Computed values

HSE06 gives an Ir_Si center in c-Si (charge state 0, total spin 1/2, approximate point group C3v) a summed spin population Σρ(Ir) of 0.25 electrons and a summed spin population Σρ(Si) of 0.75 electrons.